SSe2Y3 [Immm, No. 71] by r2SCAN => stiffness matrix element C44 24.6 GPa, stiffness matrix element C55 88.5 GPa, stiffness matrix element C66 23.7 GPa
AsP3 [Cm, No. 8] by r2SCAN+rVV10 => stiffness matrix element C46 -4.4 GPa
Ba2BiSbZn [Cmc21, No. 36] by r2SCAN+rVV10 => stiffness matrix element C11 66.7 GPa, stiffness matrix element C12 24.0 GPa, stiffness matrix element C13 25.1 GPa, stiffness matrix element C22 49.8 GPa, stiffness matrix element C23 24.7 GPa, stiffness matrix element C33 36.8 GPa
AgCr2S4 [Fd-3m, No. 227] by r2SCAN => stiffness matrix element C11 108 GPa, stiffness matrix element C12 76.0 GPa, stiffness matrix element C44 28.2 GPa
C12H8CdN8S2 [P-1] by r2SCAN+rVV10 => stiffness matrix element C44 15.4 GPa, stiffness matrix element C55 13.8 GPa, stiffness matrix element C66 19.0 GPa, stiffness matrix element C14 -9.2 GPa, stiffness matrix element C15 -10.6 GPa, stiffness matrix element C16 11.9 GPa
MgP4O11 [P21/c] by r2SCAN => stiffness matrix element C11 60.7 GPa, stiffness matrix element C12 15.4 GPa, stiffness matrix element C13 16.9 GPa, stiffness matrix element C22 118 GPa, stiffness matrix element C23 40.1 GPa, stiffness matrix element C33 126 GPa
CoRh4Sc5 [P4/mmm, No. 123] by r2SCAN => stiffness matrix element C11 242 GPa, stiffness matrix element C12 91.7 GPa, stiffness matrix element C13 84.8 GPa, stiffness matrix element C33 248 GPa, stiffness matrix element C44 59.0 GPa, stiffness matrix element C66 60.7 GPa
Ge2Pd2Sm [I4/mmm, No. 139] by r2SCAN => stiffness matrix element C11 182 GPa, stiffness matrix element C12 67.2 GPa, stiffness matrix element C13 106 GPa, stiffness matrix element C33 185 GPa, stiffness matrix element C44 51.9 GPa, stiffness matrix element C66 32.1 GPa
Mo3Np2Si4 [P21/c, No. 14] by r2SCAN => stiffness matrix element C11 275 GPa, stiffness matrix element C12 101 GPa, stiffness matrix element C13 90.3 GPa, stiffness matrix element C22 277 GPa, stiffness matrix element C23 87.2 GPa, stiffness matrix element C33 301 GPa
C16H28N2O4 [P-1, No. 2] by r2SCAN+rVV10 => stiffness matrix element C24 -3.1 GPa, stiffness matrix element C25 -1.0 GPa, stiffness matrix element C26 -0.6 GPa, stiffness matrix element C34 1.5 GPa, stiffness matrix element C35 0.7 GPa, stiffness matrix element C36 2.3 GPa
ErHP4O12 [P21/c] by r2SCAN => stiffness matrix element C44 22.7 GPa, stiffness matrix element C55 32.5 GPa, stiffness matrix element C66 40.8 GPa, stiffness matrix element C15 13.4 GPa, stiffness matrix element C25 2.9 GPa, stiffness matrix element C35 9.3 GPa
LiLa2NbO6 [P21/c] by r2SCAN => stiffness matrix element C11 209 GPa, stiffness matrix element C12 64.0 GPa, stiffness matrix element C13 78.6 GPa, stiffness matrix element C22 132 GPa, stiffness matrix element C23 76.1 GPa, stiffness matrix element C33 169 GPa
In2Ir2RhY3Zn [Amm2, No. 38] by r2SCAN => stiffness matrix element C11 139 GPa, stiffness matrix element C12 94.4 GPa, stiffness matrix element C13 99.5 GPa, stiffness matrix element C22 164 GPa, stiffness matrix element C23 93.1 GPa, stiffness matrix element C33 156 GPa
Ba2Nb2O10Te [Pbca, No. 61] by r2SCAN => stiffness matrix element C11 176 GPa, stiffness matrix element C12 50.5 GPa, stiffness matrix element C13 57.7 GPa, stiffness matrix element C22 115 GPa, stiffness matrix element C23 49.7 GPa, stiffness matrix element C33 145 GPa
AgO6RuSb [C2/c, No. 15] by r2SCAN => stiffness matrix element C11 229 GPa, stiffness matrix element C12 127 GPa, stiffness matrix element C13 60.5 GPa, stiffness matrix element C22 270 GPa, stiffness matrix element C23 63.4 GPa, stiffness matrix element C33 113 GPa
AsNiZn [F-43m, No. 216] by r2SCAN => stiffness matrix element C11 150 GPa, stiffness matrix element C12 97.6 GPa, stiffness matrix element C44 35.7 GPa
ordered Hf0.25Zr0.75Co [Pmmm, No. 47] by r2SCAN => stiffness matrix element C44 75.5 GPa, stiffness matrix element C55 68.8 GPa, stiffness matrix element C66 69.2 GPa
La6S14Ti3 [P3, No. 143] by r2SCAN => stiffness matrix element C15 1.1 GPa
Al2CrTi3 [Cmmm, No. 65] by r2SCAN => stiffness matrix element C44 97.0 GPa, stiffness matrix element C55 95.0 GPa, stiffness matrix element C66 36.7 GPa
Co3Ga2Ge [Cmmm, No. 65] by r2SCAN => stiffness matrix element C44 93.4 GPa, stiffness matrix element C55 93.8 GPa, stiffness matrix element C66 61.0 GPa
F16Sn6Ti [C2/c, No. 15] by r2SCAN+rVV10 => stiffness matrix element C46 -0.9 GPa
Ba3SrAg4 [Pmm2] by r2SCAN => stiffness matrix element C11 37.1 GPa, stiffness matrix element C12 20.4 GPa, stiffness matrix element C13 16.0 GPa, stiffness matrix element C22 41.2 GPa, stiffness matrix element C23 18.8 GPa, stiffness matrix element C33 30.6 GPa
MgZr2Ti [P4/mmm] by r2SCAN => stiffness matrix element C11 151 GPa, stiffness matrix element C12 35.8 GPa, stiffness matrix element C13 52.2 GPa, stiffness matrix element C33 106 GPa, stiffness matrix element C44 52.1 GPa, stiffness matrix element C66 21.2 GPa
GeSe2 [Ibam] by r2SCAN+rVV10 (remark: elastically unstable) => stiffness matrix element C11 15.6 GPa, stiffness matrix element C12 10.6 GPa, stiffness matrix element C13 -0.8 GPa, stiffness matrix element C22 15.5 GPa, stiffness matrix element C23 5.0 GPa, stiffness matrix element C33 103 GPa
Y6AgIn5 [Cmmm] by r2SCAN => stiffness matrix element C44 49.4 GPa, stiffness matrix element C55 50.1 GPa, stiffness matrix element C66 9.0 GPa
W2FePt [P4/mmm] by r2SCAN => stiffness matrix element C11 367 GPa, stiffness matrix element C12 283 GPa, stiffness matrix element C13 187 GPa, stiffness matrix element C33 400 GPa, stiffness matrix element C44 160 GPa, stiffness matrix element C66 241 GPa
BaP2Rh2 [C2/c, No. 15] by r2SCAN => stiffness matrix element C11 178 GPa, stiffness matrix element C12 93.8 GPa, stiffness matrix element C13 79.3 GPa, stiffness matrix element C22 153 GPa, stiffness matrix element C23 110 GPa, stiffness matrix element C33 178 GPa
CrMg14O16V [Pmmm, No. 47] by r2SCAN+U => stiffness matrix element C44 138 GPa, stiffness matrix element C55 135 GPa, stiffness matrix element C66 146 GPa
Cr3KO8 [C2/m, No. 12] by r2SCAN+U => stiffness matrix element C46 0.3 GPa
Ca(VO)2(PO4)2·4H2O [P1, No. 1] by r2SCAN+U => stiffness matrix element C24 -0.8 GPa, stiffness matrix element C25 -2.3 GPa, stiffness matrix element C26 -0.5 GPa, stiffness matrix element C34 2.7 GPa, stiffness matrix element C35 3.2 GPa, stiffness matrix element C36 1.2 GPa
Mg11SrZn [C2/m, No. 12] by r2SCAN => stiffness matrix element C44 36.5 GPa, stiffness matrix element C55 23.1 GPa, stiffness matrix element C66 22.4 GPa, stiffness matrix element C15 0.0 GPa, stiffness matrix element C25 -3.9 GPa, stiffness matrix element C35 1.0 GPa
AlBaPdSi2 [I-4m2, No. 119] by r2SCAN => stiffness matrix element C11 144 GPa, stiffness matrix element C12 55.6 GPa, stiffness matrix element C13 54.8 GPa, stiffness matrix element C33 120 GPa, stiffness matrix element C44 58.6 GPa, stiffness matrix element C66 43.3 GPa